Computed values

crystal, space group, system, method, result
ScTi4N4, I4/m, spin-orbit: if heavy, "phonons alone in r2SCAN, at 300 K", "phonon contribution to the electrical resistivity at 300 K at the r2SCAN level, with any spin-orbit coupling (SOC) correction included 24.17 uOhm cm; conduction-electron mean free path at 300 K calculated with r2SCAN plus any correction for spin-orbit interaction 7.9 nm"
LuPd2Au2, Cmmm, spin-orbit: if heavy, "the Boltzmann equation for a metal (on r2SCAN's electron-phonon coupling, with PBEsol's spin-orbit correction)", "phonon contribution to the electrical resistivity at 300 K at the r2SCAN level, with any spin-orbit coupling (SOC) correction included 9.72 uOhm cm; e-ph-limited resistivity at 300 K, minimised over current direction 6.60 uOhm cm; ratio of the largest to the smallest principal resistivity 2.35; conduction-electron mean free path at 300 K calculated with r2SCAN plus any correction for spin-orbit interaction 29.2 nm; Drude relaxation time at 300 K (r2SCAN, with any spin-orbit correction) 33.6 fs; r2SCAN resistivity of a square wire of width 8 nm at 300 K, including any spin-orbit correction 21.5 uOhm cm"
TaMoCN, P3m1, spin-orbit: if heavy, "the Boltzmann equation for a metal (on r2SCAN's electron-phonon coupling, with PBEsol's spin-orbit correction)", "phonon contribution to the electrical resistivity at 300 K at the r2SCAN level, with any spin-orbit coupling (SOC) correction included 29.13 uOhm cm; ρ_ph(300 K) along the best-conducting direction (r2SCAN, SOC-corrected where applicable) 28.06 uOhm cm; r2SCAN electrical resistivity anisotropy ratio (max/min, including any SOC correction) 1.12; conduction-electron mean free path at 300 K calculated with r2SCAN plus any correction for spin-orbit interaction 23.0 nm; Drude relaxation time at 300 K (r2SCAN, with any spin-orbit correction) 52.9 fs; r2SCAN resistivity of a square wire of width 8 nm at 300 K, including any spin-orbit correction 87.4 uOhm cm"
Mg2InN, P-3m1, spin-orbit: if heavy, "phonons alone in r2SCAN, at 300 K", "phonon contribution to the electrical resistivity at 300 K at the r2SCAN level, with any spin-orbit coupling (SOC) correction included 22.93 uOhm cm; conduction-electron mean free path at 300 K calculated with r2SCAN plus any correction for spin-orbit interaction 7.6 nm"
Li4H, R-3m, spin-orbit: if heavy, "phonons alone in r2SCAN, at 300 K", "phonon contribution to the electrical resistivity at 300 K at the r2SCAN level, with any spin-orbit coupling (SOC) correction included 13.17 uOhm cm; conduction-electron mean free path at 300 K calculated with r2SCAN plus any correction for spin-orbit interaction 10.8 nm"
Sc2Nb2AlC3, P63/mmc, spin-orbit: if heavy, "phonons alone in r2SCAN, at 300 K", "phonon contribution to the electrical resistivity at 300 K at the r2SCAN level, with any spin-orbit coupling (SOC) correction included 47.12 uOhm cm; conduction-electron mean free path at 300 K calculated with r2SCAN plus any correction for spin-orbit interaction 5.4 nm"
ScHfZrN3, Imm2, spin-orbit: if heavy, "the Boltzmann equation for a metal (on r2SCAN's electron-phonon coupling, with PBEsol's spin-orbit correction)", "phonon contribution to the electrical resistivity at 300 K at the r2SCAN level, with any spin-orbit coupling (SOC) correction included 12.89 uOhm cm; ρ_ph(300 K) along the best-conducting direction (r2SCAN, SOC-corrected where applicable) 11.62 uOhm cm; r2SCAN electrical resistivity anisotropy ratio (max/min, including any SOC correction) 1.40; conduction-electron mean free path at 300 K calculated with r2SCAN plus any correction for spin-orbit interaction 7.9 nm; Drude relaxation time at 300 K (r2SCAN, with any spin-orbit correction) 7.8 fs; r2SCAN resistivity of a square wire of width 8 nm at 300 K, including any spin-orbit correction 19.6 uOhm cm"
ScHfTiN3, Imm2, spin-orbit: if heavy, "the Boltzmann equation for a metal (on r2SCAN's electron-phonon coupling, with PBEsol's spin-orbit correction)", "phonon contribution to the electrical resistivity at 300 K at the r2SCAN level, with any spin-orbit coupling (SOC) correction included 19.27 uOhm cm; ρ_ph(300 K) along the best-conducting direction (r2SCAN, SOC-corrected where applicable) 16.85 uOhm cm; r2SCAN electrical resistivity anisotropy ratio (max/min, including any SOC correction) 1.38; conduction-electron mean free path at 300 K calculated with r2SCAN plus any correction for spin-orbit interaction 5.0 nm; Drude relaxation time at 300 K (r2SCAN, with any spin-orbit correction) 6.6 fs; r2SCAN resistivity of a square wire of width 8 nm at 300 K, including any spin-orbit correction 25.6 uOhm cm"
KRh2As2, I4/mmm, spin-orbit: if heavy, "phonons alone in r2SCAN, at 300 K", "phonon contribution to the electrical resistivity at 300 K at the r2SCAN level, with any spin-orbit coupling (SOC) correction included 23.94 uOhm cm; conduction-electron mean free path at 300 K calculated with r2SCAN plus any correction for spin-orbit interaction 11.0 nm"
CrB-type YGe, -, spin-orbit: if heavy, "phonons alone in r2SCAN, at 300 K", "phonon contribution to the electrical resistivity at 300 K at the r2SCAN level, with any spin-orbit coupling (SOC) correction included 28.23 uOhm cm; conduction-electron mean free path at 300 K calculated with r2SCAN plus any correction for spin-orbit interaction 7.5 nm"
HfSiTe, I4/mmm, spin-orbit: if heavy, "the Boltzmann equation for a metal (on r2SCAN's electron-phonon coupling, with PBEsol's spin-orbit correction)", "phonon contribution to the electrical resistivity at 300 K at the r2SCAN level, with any spin-orbit coupling (SOC) correction included 27.13 uOhm cm; e-ph-limited resistivity at 300 K, minimised over current direction 18.36 uOhm cm; ratio of the largest to the smallest principal resistivity 33.04; conduction-electron mean free path at 300 K calculated with r2SCAN plus any correction for spin-orbit interaction 19.6 nm; Drude relaxation time at 300 K (r2SCAN, with any spin-orbit correction) 21.7 fs; r2SCAN resistivity of a square wire of width 8 nm at 300 K, including any spin-orbit correction 44.2 uOhm cm"
Sc2SeS, P-6m2, spin-orbit: if heavy, "phonons alone in r2SCAN, at 300 K", "phonon contribution to the electrical resistivity at 300 K at the r2SCAN level, with any spin-orbit coupling (SOC) correction included 34.94 uOhm cm; conduction-electron mean free path at 300 K calculated with r2SCAN plus any correction for spin-orbit interaction 5.7 nm"
Ti9Ge5Si2, I-42m, spin-orbit: if heavy, "phonons alone in r2SCAN, at 300 K", "phonon contribution to the electrical resistivity at 300 K at the r2SCAN level, with any spin-orbit coupling (SOC) correction included 62.58 uOhm cm; conduction-electron mean free path at 300 K calculated with r2SCAN plus any correction for spin-orbit interaction 5.2 nm"
Cu3BS4, I-42m, spin-orbit: if heavy, "phonons alone in r2SCAN, at 300 K", "phonon contribution to the electrical resistivity at 300 K at the r2SCAN level, with any spin-orbit coupling (SOC) correction included 31.70 uOhm cm; conduction-electron mean free path at 300 K calculated with r2SCAN plus any correction for spin-orbit interaction 7.6 nm"
Ta3Os, Pm-3n, spin-orbit: if heavy, "the Boltzmann equation for a metal (on r2SCAN's electron-phonon coupling, with PBEsol's spin-orbit correction)", "phonon contribution to the electrical resistivity at 300 K at the r2SCAN level, with any spin-orbit coupling (SOC) correction included 25.77 uOhm cm; ρ_ph(300 K) along the best-conducting direction (r2SCAN, SOC-corrected where applicable) 25.77 uOhm cm; r2SCAN electrical resistivity anisotropy ratio (max/min, including any SOC correction) 1.00; conduction-electron mean free path at 300 K calculated with r2SCAN plus any correction for spin-orbit interaction 5.0 nm; Drude relaxation time at 300 K (r2SCAN, with any spin-orbit correction) 9.9 fs; r2SCAN resistivity of a square wire of width 8 nm at 300 K, including any spin-orbit correction 35.5 uOhm cm"
Ca2Lu3N4, R-3m, spin-orbit: if heavy, "the Boltzmann equation for a metal (on r2SCAN's electron-phonon coupling, with PBEsol's spin-orbit correction)", "phonon contribution to the electrical resistivity at 300 K at the r2SCAN level, with any spin-orbit coupling (SOC) correction included 9.76 uOhm cm; ρ_ph(300 K) along the best-conducting direction (r2SCAN, SOC-corrected where applicable) 6.52 uOhm cm; r2SCAN electrical resistivity anisotropy ratio (max/min, including any SOC correction) 194.95; conduction-electron mean free path at 300 K calculated with r2SCAN plus any correction for spin-orbit interaction 73.5 nm; Drude relaxation time at 300 K (r2SCAN, with any spin-orbit correction) 130.6 fs; r2SCAN resistivity of a square wire of width 8 nm at 300 K, including any spin-orbit correction 36.4 uOhm cm"